SnGeSi2O8 [Imm2], at 15 GPa
functional: PBEsol
electron band mass: 0.34 mₑ

Ge2Bi2Te5 [R3m], +2.25% biaxial strain in the (0001) plane, other dimensions held
functional: rev-vdW-DF2
remark: doubtful: the gap is so narrow that the bands may be inverted
electron band mass: 1.19 mₑ

ordered Hf0.4Zr0.6O2 [I4/mmm], +2% biaxial strain in the (001) plane
functional: PBEsol
electron band mass: 0.80 mₑ

WMoO6 [Pm]
functional: rev-vdW-DF2
remark: doubtful
electron band mass: 0.73 mₑ

ordered In0.8Ga0.2P [Imm2], +3% uniaxial strain along [001]
functional: PBEsol
electron band mass: 0.05 mₑ

yttrium scandium gallium nitride (YScGa2N4) [R-3m]
functional: LDA
electron band mass: 0.43 mₑ

Ga3PAs2 [Cc]
functional: LDA
electron band mass: 0.05 mₑ

cubic perovskite barium zirconium oxide, -2.4% uniaxial strain along [110]
functional: r2SCAN
electron band mass: 0.49 mₑ

Zr2HfO6 [P-3m1]
functional: AM05
electron band mass: 0.87 mₑ

MgZnW2O8 [P2], -1% biaxial strain in the (001) plane
functional: PBE
electron band mass: 1.90 mₑ

K3Cl2I [P-6m2]
functional: PBEsol
electron band mass: 0.41 mₑ

In2GeSiO7 [Cm], +2% biaxial strain in the (010) plane
functional: PBEsol
electron band mass: 0.29 mₑ

magnesium cadmium zinc oxide (Mg2CdZn2O5) [R3m], +1.5% uniaxial strain along [0001]
functional: r2SCAN
electron band mass: 0.27 mₑ

LiLaSn2O6 [Pmm2]
functional: LAK
electron band mass: 0.28 mₑ

Pb2SbNbO6 [Amm2]
functional: AM05
remark: doubtful
electron band mass: 0.56 mₑ

GeSiO4 [Fmmm], at 8 GPa
functional: r2SCAN
electron band mass: 0.58 mₑ

ordered Ge0.3125Si0.6875 [Pm], +1% biaxial strain in the (001) plane
functional: GFN1-xTB (tight binding)
remark: doubtful
electron band mass: 0.39 mₑ

TiSiC2 [R3m]
functional: rSCAN
electron band mass: 0.73 mₑ

scandium sesquioxide (Sc2O3) [R-3c]
functional: MS2
electron band mass: 1.72 mₑ

TaSb2BiO10 [Amm2]
functional: PBEsol
electron band mass: 0.48 mₑ

lithium tantalum niobium oxide (Li2TaNbO6) [R3], -2% uniaxial strain along [0001]
functional: optB88-vdW
remark: doubtful
electron band mass: 1.43 mₑ

barium strontium zirconium oxide (BaSrZr2O6) [P4/mmm], at 12 GPa
functional: LDA
electron band mass: 0.45 mₑ

SnSi5C6 [P3m1]
functional: r2SCAN+SOC
electron band mass: 0.47 mₑ

scandium indium gallium sulfide (Sc2InGaS6) [P-3m1]
functional: PW91
electron band mass: 0.13 mₑ

SnGeSSe [Pmc21], -1% biaxial strain in the (001) plane
functional: optB88-vdW
electron band mass: 0.29 mₑ

Al2PAs [P3m1]
functional: PBE
electron band mass: 0.38 mₑ

CdMnSe2 [Pm]
functional: AM05
electron band mass: 0.14 mₑ

PbSi4C5 [I-4]
functional: GFN1-xTB (tight binding)
electron band mass: 0.41 mₑ

ordered WS1.5Te0.5 [Imm2], +1% uniaxial strain along [100]
functional: PBE+D3(BJ)
electron band mass: 0.43 mₑ

InGaS2 [P-6m2]
functional: r2SCAN+D3(BJ)
electron band mass: 0.20 mₑ

ScCu2GaO4 [P312]
functional: PBEsol
electron band mass: 0.60 mₑ

MoSSe [Cm], -3.6% biaxial strain in the (100) plane, other dimensions held
functional: PBE+D3(BJ)
remark: doubtful
electron band mass: 0.42 mₑ